Computed values

Q: What does r²SCAN + SOC + Boltzmann transport with a constant mean free path give for InZrCu$_2$ [Fm$\bar{3}$m] (r2SCAN structure) (remark: the same calculation in r2SCAN missed its lab check)?
A: The ordinary R$_H$ at 295 K (low-field limit, negative if electron-like) is -2.27 ×10⁻¹⁰ m³/C.

Q: What does LAK + Boltzmann transport with a constant relaxation time give for Ga$_4$Cr [Im$\bar{3}$m] (r2SCAN structure) (remark: the same calculation in r2SCAN missed its lab check on Hall coefficients for a constant mean free path; the mean Hall coefficient's sign depends on the scattering that is assumed; may not be converged)?
A: The ordinary R$_H$ at 295 K (low-field limit, negative if electron-like) is 3.14 ×10⁻¹⁰ m³/C.

Q: What does r²SCAN + Boltzmann transport with a constant mean free path give for Zn$_3$Y [Pnma] (r2SCAN structure, axes b < a < c) (remark: this method missed its lab check)?
A: The normal Hall coefficient at 295 K (low field along a, negative for n-type conduction) is 2.19 ×10⁻¹⁰ m³/C, the ordinary R$_H$ (B ∥ b, B → 0, 295 K) is 1.89 ×10⁻¹⁰ m³/C, the R$_H$ (ordinary, B → 0, B ∥ c, T = 295 K, negative if electron-like) is 5.82 ×10⁻¹⁰ m³/C and the orientation-averaged normal Hall coefficient at 295 K (low field, negative for n-type conduction) is 3.30 ×10⁻¹⁰ m³/C.

Task: estimate the LAK + Boltzmann transport with a constant mean free path result for AlNiHf [P$\bar{6}$2m] (r2SCAN structure) (remark: the same calculation in r2SCAN missed its lab check; so anisotropic that a polycrystal's value can lie far from the mean).
Answer: normal Hall coefficient at 295 K (low field along a, negative for n-type conduction) 2.43 ×10⁻¹⁰ m³/C, R$_H$ (ordinary, B → 0, B ∥ c, T = 295 K, negative if electron-like) 107 ×10⁻¹⁰ m³/C and orientation-averaged normal Hall coefficient at 295 K (low field, negative for n-type conduction) 37.4 ×10⁻¹⁰ m³/C

Task: estimate the HSE06 + Boltzmann transport with a constant relaxation time result for C40 TaSi$_2$ [P6$_2$22] (r2SCAN structure) (remark: the same calculation in r2SCAN missed its lab check on Hall coefficients for a constant mean free path; the mean Hall coefficient's sign depends on the scattering that is assumed).
Answer: normal Hall coefficient at 295 K (low field along a, negative for n-type conduction) -1.57 ×10⁻¹⁰ m³/C, R$_H$ (ordinary, B → 0, B ∥ c, T = 295 K, negative if electron-like) 3.25 ×10⁻¹⁰ m³/C and orientation-averaged normal Hall coefficient at 295 K (low field, negative for n-type conduction) 0.037 ×10⁻¹⁰ m³/C

Q: What does PBEsol + Boltzmann transport with a constant mean free path give for AuYSi [P6$_3$/mmc] (r2SCAN structure) (remark: the same calculation in r2SCAN missed its lab check; the mean Hall coefficient's sign depends on the scattering that is assumed)?
A: The normal Hall coefficient at 295 K (low field along a, negative for n-type conduction) is -4.58 ×10⁻¹⁰ m³/C, the R$_H$ (ordinary, B → 0, B ∥ c, T = 295 K, negative if electron-like) is 4.70 ×10⁻¹⁰ m³/C and the orientation-averaged normal Hall coefficient at 295 K (low field, negative for n-type conduction) is -1.49 ×10⁻¹⁰ m³/C.

Q: What does r²SCAN + Boltzmann transport with a constant relaxation time give for Hf$_3$As$_2$ [Pnma] (r2SCAN structure, axes b < c < a) (remark: this method missed its lab check on Hall coefficients for a constant mean free path)?
A: The normal Hall coefficient at 295 K (low field along a, negative for n-type conduction) is -8.77 ×10⁻¹⁰ m³/C, the ordinary R$_H$ (B ∥ b, B → 0, 295 K) is -30.7 ×10⁻¹⁰ m³/C, the R$_H$ (ordinary, B → 0, B ∥ c, T = 295 K, negative if electron-like) is 0.748 ×10⁻¹⁰ m³/C and the orientation-averaged normal Hall coefficient at 295 K (low field, negative for n-type conduction) is -12.9 ×10⁻¹⁰ m³/C.

Q: What does LAK + Boltzmann transport with a constant relaxation time give for RhNb [P4/mmm] (r2SCAN structure) (remark: the same calculation in r2SCAN missed its lab check on Hall coefficients for a constant mean free path; the lattice has imaginary phonons at 295 K in one or more functionals)?
A: The normal Hall coefficient at 295 K (low field along a, negative for n-type conduction) is 1.41 ×10⁻¹⁰ m³/C, the R$_H$ (ordinary, B → 0, B ∥ c, T = 295 K, negative if electron-like) is 0.978 ×10⁻¹⁰ m³/C and the orientation-averaged normal Hall coefficient at 295 K (low field, negative for n-type conduction) is 1.27 ×10⁻¹⁰ m³/C.

Task: estimate the r²SCAN + SOC + Boltzmann transport with a constant mean free path result for NiAs-type BiRh (r2SCAN structure) (remark: the same calculation in r2SCAN missed its lab check; the lattice has imaginary phonons at 295 K in one or more functionals; the mean Hall coefficient's sign depends on the scattering that is assumed).
Answer: normal Hall coefficient at 295 K (low field along a, negative for n-type conduction) 0.104 ×10⁻¹⁰ m³/C, R$_H$ (ordinary, B → 0, B ∥ c, T = 295 K, negative if electron-like) -0.259 ×10⁻¹⁰ m³/C and orientation-averaged normal Hall coefficient at 295 K (low field, negative for n-type conduction) -0.017 ×10⁻¹⁰ m³/C

Q: What does PBEsol + Boltzmann transport with a constant mean free path give for SnPd$_5$P [P4/mmm] (r2SCAN structure) (remark: the same calculation in r2SCAN missed its lab check; the mean Hall coefficient's sign depends on the scattering that is assumed)?
A: The normal Hall coefficient at 295 K (low field along a, negative for n-type conduction) is -0.831 ×10⁻¹⁰ m³/C, the R$_H$ (ordinary, B → 0, B ∥ c, T = 295 K, negative if electron-like) is -3.26 ×10⁻¹⁰ m³/C and the orientation-averaged normal Hall coefficient at 295 K (low field, negative for n-type conduction) is -1.64 ×10⁻¹⁰ m³/C.

Q: What does PBEsol + Boltzmann transport with a constant relaxation time give for Ca3Ir4Si4 [I-43m] (r2SCAN structure) (remark: the same calculation in r2SCAN missed its lab check on Hall coefficients for a constant mean free path)?
A: The ordinary R$_H$ at 295 K (low-field limit, negative if electron-like) is -22.7 ×10⁻¹⁰ m³/C.

Task: estimate the HSE06 + Boltzmann transport with a constant relaxation time result for PbAgLu [P$\bar{6}$2m] (r2SCAN structure) (remark: the same calculation in r2SCAN missed its lab check on Hall coefficients for a constant mean free path; so anisotropic that a polycrystal's value can lie far from the mean).
Answer: normal Hall coefficient at 295 K (low field along a, negative for n-type conduction) -36.7 ×10⁻¹⁰ m³/C, R$_H$ (ordinary, B → 0, B ∥ c, T = 295 K, negative if electron-like) 213 ×10⁻¹⁰ m³/C and orientation-averaged normal Hall coefficient at 295 K (low field, negative for n-type conduction) 46.5 ×10⁻¹⁰ m³/C